Formula, System, Functional, Remark, Result
Mg substituting for Al at the Σ5 (210)[001] symmetric tilt grain boundary in L12 Al3Sc, 0.89 solute atoms per nm², PBEsol + Landauer transport, the same calculation in r2SCAN missed its lab check on pure metals' clean boundaries; may not be converged, impurity-induced excess boundary resistance (resistance × area) 0.1 fΩ m²; resistance–area product (RA) 1.58 fΩ m²; average electron reflection coefficient 47.7 %; Landauer conductance per unit area 0.3026 ×10¹⁵ S/m²
substitutional S on the Ru site at the Σ7(321)[1̄11] symmetric tilt grain boundary in CsCl-type RuAl, solute coverage of 1.0 nm⁻², PBEsol + Landauer transport, the same calculation in r2SCAN missed its lab check on pure metals' clean boundaries; may not be converged, impurity-induced excess boundary resistance (resistance × area) 0.080 fΩ m²; resistance–area product (RA) 1.15 fΩ m²; average electron reflection coefficient 61.2 %; Landauer conductance per unit area 0.5305 ×10¹⁵ S/m²
sulfur at the Σ5 [001](310) symmetrical tilt grain boundary in fcc rhodium, "interstitial occupancy, solute areal density of 1.09×10¹⁴ cm⁻²", LAK + Landauer transport, the same calculation in r2SCAN missed its lab check on pure metals' clean boundaries; may not be converged, impurity-induced excess boundary resistance (resistance × area) 0.001 fΩ m²; resistance–area product (RA) 0.504 fΩ m²; average electron reflection coefficient 54.5 %; Landauer conductance per unit area 1.083 ×10¹⁵ S/m²
O_i at the asymmetric 104° (2 3̄ 5)/(1̄ 0 1̄) GB in NiSi (MnP type), "site 1 of 156, sorted from most to least stable with an ML potential, 0.79 solute atoms nm⁻²", PBEsol + Landauer transport, the same calculation in r2SCAN missed its lab check on pure metals' clean boundaries; may depend on the cell's size; may not be converged, impurity-induced excess boundary resistance (resistance × area) 0.020 fΩ m²; resistance–area product (RA) 1.87 fΩ m²; mean probability of electron backscattering into the (2 3̄ 5) grain for incidence from that grain 51.4 %; mean probability of electron backscattering into the (1̄ 0 1̄) grain for incidence from that grain 55.1 %; Landauer conductance per unit area 0.2840 ×10¹⁵ S/m²
Al at the Σ5 (310)[001] symmetric tilt grain boundary in bcc Mo, "substituted for Mo, areal solute concentration 6.37 atoms/nm²", r2SCAN + Landauer transport, this method missed its lab check on pure metals' clean boundaries; the solute changed the boundary's structure; may not be converged, impurity-induced excess boundary resistance (resistance × area) 0.944 fΩ m²; resistance–area product (RA) 1.61 fΩ m²; average electron reflection coefficient 66.4 %; Landauer conductance per unit area 0.4122 ×10¹⁵ S/m²
Mo at the (101̄2)[12̄10] symmetric tilt grain boundary in hcp Ru, "substituted for Ru, areal solute concentration 1.46 atoms/nm²", r2SCAN + Landauer transport, this method missed its lab check on pure metals' clean boundaries; may not be converged, impurity-induced excess boundary resistance (resistance × area) 0.002 fΩ m²; resistance–area product (RA) 0.546 fΩ m²; average electron reflection coefficient 48.8 %; Landauer conductance per unit area 0.8932 ×10¹⁵ S/m²
interstitial C at the asymmetric 61.9° grain boundary (1 -5 5)/(-7 -1 1) (Σ17) in fluorite CoSi2, "site ranked 56 of 107 from the most stable by a learned potential, 0.99 solute atoms per nm²", LAK + Landauer transport, the same calculation in r2SCAN missed its lab check on pure metals' clean boundaries; may depend on the cell's size; may not be converged, impurity-induced excess boundary resistance (resistance × area) 0.1 fΩ m²; resistance–area product (RA) 3.19 fΩ m²; mean probability of electron backscattering into the (1 5̄ 5) grain for incidence from that grain 71.8 %; mean probability of electron backscattering into the (7̄ 1̄ 1) grain for incidence from that grain 71.4 %; Landauer conductance per unit area 0.2244 ×10¹⁵ S/m²
tantalum-containing Σ = 3 (111)[11̄0] symmetrical tilt (coherent twin) boundary in face-centred cubic Cu, "substituted for Cu, areal solute concentration 3.01 atoms/nm²", PBEsol + Landauer transport, the same calculation in r2SCAN missed its lab check on pure metals' clean boundaries; the solute hardly binds there; the solute's site lies off the boundary plane; may not be converged, impurity-induced excess boundary resistance (resistance × area) 0.742 fΩ m²; resistance–area product (RA) 0.769 fΩ m²; average electron reflection coefficient 46.1 %; Landauer conductance per unit area 0.6004 ×10¹⁵ S/m²
Sn substituting for Ni at the Σ3 (112)[1-10] symmetric tilt grain boundary in CsCl-type NiAl, 4.98 solute atoms per nm², r2SCAN + Landauer transport, this method missed its lab check on pure metals' clean boundaries; the solute changed the boundary's structure; may not be converged, impurity-induced excess boundary resistance (resistance × area) 0.429 fΩ m²; resistance–area product (RA) 0.720 fΩ m²; average electron reflection coefficient 43.0 %; Landauer conductance per unit area 0.5970 ×10¹⁵ S/m²
C_i at the fcc Ir asymmetric Σ75 (3 4̄ 0)/(2 1̄1 10) GB (52.2° misorientation), "site 51 of 160, sorted from most to least stable with an ML potential, 0.9 solute atoms nm⁻²", LAK + Landauer transport, the same calculation in r2SCAN missed its lab check on pure metals' clean boundaries, impurity-induced excess boundary resistance (resistance × area) 0.001 fΩ m²; resistance–area product (RA) 0.617 fΩ m²; mean probability of electron backscattering into the (3 4̄ 0) grain for incidence from that grain 55.5 %; mean probability of electron backscattering into the (2 1̄1 10) grain for incidence from that grain 54.7 %; Landauer conductance per unit area 0.8932 ×10¹⁵ S/m²
θ-CuAl₂ (101)[010] STGB containing Mo substituted for Cu, solute coverage of 4.34 nm⁻², LAK + Landauer transport, the same calculation in r2SCAN missed its lab check on pure metals' clean boundaries; a lower structure of the clean boundary exists; the solute changed the boundary's structure; may not be converged, impurity-induced excess boundary resistance (resistance × area) 2.04 fΩ m²; resistance–area product (RA) 2.72 fΩ m²; average electron reflection coefficient 72.2 %; Landauer conductance per unit area 0.2657 ×10¹⁵ S/m²
Si-site Cl in the (112)[11̄0] symmetric tilt GB of MoSi₂ (C11b), solute coverage of 1.22 nm⁻², LAK + Landauer transport, "the same calculation in r2SCAN missed its lab check on pure metals' clean boundaries; may not be converged; sensitive to the cell, as the crystal has few channels", impurity-induced excess boundary resistance (resistance × area) 3.1 fΩ m²; resistance–area product (RA) 19.5 fΩ m²; average electron reflection coefficient 69.4 %; Landauer conductance per unit area 0.03556 ×10¹⁵ S/m²
C at the Σ9 (114)[11̄0] symmetric tilt grain boundary in bcc W, "interstitial occupancy, solute areal density of 1.17×10¹⁴ cm⁻²", PBEsol + Landauer transport, the same calculation in r2SCAN missed its lab check on pure metals' clean boundaries; may not be converged, impurity-induced excess boundary resistance (resistance × area) -0.020 fΩ m²; resistance–area product (RA) 1.20 fΩ m²; average electron reflection coefficient 53.4 %; Landauer conductance per unit area 0.4441 ×10¹⁵ S/m²
W substituted for Ti at the (011) twin boundary in TiSi₂ (C54 structure), "0.88 solute atoms per square nanometre, a-axis shortest, c-axis longest", PBEsol + Landauer transport, the same calculation in r2SCAN missed its lab check on pure metals' clean boundaries; the solute hardly binds there; the solute's site lies off the boundary plane; may not be converged, impurity-induced excess boundary resistance (resistance × area) 0.135 fΩ m²; resistance–area product (RA) 0.918 fΩ m²; average electron reflection coefficient 36.0 %; Landauer conductance per unit area 0.3916 ×10¹⁵ S/m²